- V₃Cr (Immm): vdW-DF-cx mean density of states in a window of roughly ±0.2 eV centred on EF 1.224 states/eV per atom, average band velocity magnitude at EF 3.287 10⁵ m/s
- ScInO (R-3m), (10-11) surface, 8.9 Å film: DFT-PBEsol mean density of states in a window of roughly ±0.2 eV centred on EF 0.375 states/eV per atom
- ZrAuGe₂ (P4/nmm): SOGGA mean density of states in a window of roughly ±0.2 eV centred on EF 0.417 states/eV per atom
- Cr2GaC (R3m), (11-20) surface, 8.5 Å film: BEEF-vdW mean density of states in a window of roughly ±0.2 eV centred on EF 0.674 states/eV per atom, spin polarization near the Fermi level 23.29 %, maximum site-projected spin moment 2.371 Bohr magnetons
- CaCuO₂ (110) surface (Cmmm), film thickness 18.9 Å: DFT-PBEsol mean density of states in a window of roughly ±0.2 eV centred on EF 0.516 states/eV per atom
- AgIn₅ (P4/mmm): DFT-PBEsol mean density of states in a window of roughly ±0.2 eV centred on EF 0.387 states/eV per atom, elastic constant C11 60.26 GPa, elastic constant C12 36.44 GPa, elastic constant C13 52.77 GPa, elastic constant C33 43.72 GPa, elastic constant C44 -5.87 GPa
- Sr2Cu2Zn (Immm): rMS-RPBEl mean density of states in a window of roughly ±0.2 eV centred on EF 0.499 states/eV per atom
- PdAg₄Sn, (100) slab, film thickness ~9 Å, plane indexed on the ordered lattice, Cu replacing the outermost Ag atoms: DFT-PBEsol mean density of states in a window of roughly ±0.2 eV centred on EF 0.425 states/eV per atom
- Nb₅Mo₄ (100) surface (I4/mmm), film thickness 14.4 Å: DFT-HSE06 mean density of states in a window of roughly ±0.2 eV centred on EF 0.668 states/eV per atom
- Y4AgZn (P4/mmm): HLE17 mean density of states in a window of roughly ±0.2 eV centred on EF 1.286 states/eV per atom
- La₂Y₄Sn₃O₂ (101) surface (I4/mmm), film thickness 4.6 Å: DFT-r2SCAN mean density of states in a window of roughly ±0.2 eV centred on EF 0.777 states/eV per atom
- ZrAgAl (I4mm), (110) surface, 10.7 Å film: optPBE-vdW mean density of states in a window of roughly ±0.2 eV centred on EF 0.658 states/eV per atom
- Ba₃Sr₂Pt (100) surface (Immm), film thickness 8.8 Å: DFT-HSE06 mean density of states in a window of roughly ±0.2 eV centred on EF 0.778 states/eV per atom
- RhCo₃ (311) surface (Pm3̄m), film thickness 5.4 Å: BLYP mean density of states in a window of roughly ±0.2 eV centred on EF 1.347 states/eV per atom, spin polarization near the Fermi level -55.57 %, maximum site-projected spin moment 1.905 Bohr magnetons
- MnTe₂ (P3̄m1), atomically thin sheet, thickness of 3 layers: r²SCAN+rVV10 mean density of states in a window of roughly ±0.2 eV centred on EF 0.355 states/eV per atom, spin polarization near the Fermi level 64.90 %, maximum site-projected spin moment 3.773 Bohr magnetons, μ_orb of the most magnetic element 0.060 Bohr magnetons
- NbSiC2 (Pmn21), (100) surface, 7.9 Å film: DFT-PBEsol mean density of states in a window of roughly ±0.2 eV centred on EF 0.371 states/eV per atom